First-principles data

Li2ZnSnS3Se (P1) was studied in PBEsol, where its E_form equals -0.88 eV/atom. Within HSE06, B5P3Sb2 (R3m) (+2% biaxial strain in the (0001) plane) is found to have a cell volume per atom of 14.5 Å^3/atom. Ni2CoIrSi2 (P4mm) (on the lattice of IrPdNi2Si2) was studied in HSE06 (remark: without LO-TO splitting), where its maximum zone-center phonon frequency (no LO-TO splitting) equals 452 cm-1. KTlH2F4 (I422) was studied in MS1, where its E_form equals -1.90 eV/atom. Within HSE06, Zn2Ni2Ge (P-3m1) is found to have a G_Hill of 54.11 GPa, a polycrystalline Young's modulus (Hill) of 142.5 GPa, a C11 of 210.9 GPa, a C12 of 109.4 GPa, a C13 of 78.25 GPa and a C33 of 214.0 GPa. Within HSE06, Bi2GeS (I-42d) (on the lattice of Tl2GeS) is found to have a theoretical Eg of 0.00 eV. In2ZnZrN4 (Pm) was studied in SCAN+rVV10, where its average electron effective mass equals 0.20 m0. VAl3Fe6Si2 (Cmmm) (+1.6% uniaxial strain along [001], other dimensions held) was studied in PBEsol, where its theoretical Eg equals 0.00 eV. Al3Ga2CuY3 (P-62m) was studied in LDA, where its cell volume per atom equals 18.7 Å^3/atom. Within PBE0, Ca3SiF2 (Cmcm) is found to have a bulk modulus K of 46 GPa. RhCuS2 (P-3m1) was studied in r2SCAN, where its cell volume per atom equals 15.1 Å^3/atom. Al3InSe4 (P63mc) was studied in r2SCAN+D3(BJ), where its cell volume per atom equals 26.0 Å^3/atom. V5Fe2Ru (Cmmm) was studied in PBEsol, where its density of states within about 0.4 eV of the Fermi energy equals 1.056 states/eV per atom, its spin polarization around the Fermi energy equals 17.04 %, its highest Γ-point phonon frequency of the simulation cell equals 326.6 cm-1, its largest local magnetic moment (spin contribution) equals 0.458 μ_B and its mixing energy relative to V5Ru3 and V5Fe3 in the Cmmm structure equals 11.85 meV atom⁻¹. Within PBEsol, NbTiCAs (P-6m2) is found to have an intrinsic resistivity at 300 K of 35.5 μΩ cm. ZnBeSi2As4 (I-42m) was studied in PBEsol, where its C13 equals 55.04 GPa, its C33 equals 127.8 GPa, its C44 equals 63.12 GPa, its Poisson's ratio (Voigt–Reuss–Hill average) equals 0.235, its longitudinal wave speed cL in a polycrystal equals 5.734 km s⁻¹ and its aggregate shear-wave velocity VS equals 3.375 km s⁻¹. Within PET-OMAD-S (machine-learned potential), Cu3AgIr (Cm) is found to have a bulk modulus K of 174 GPa.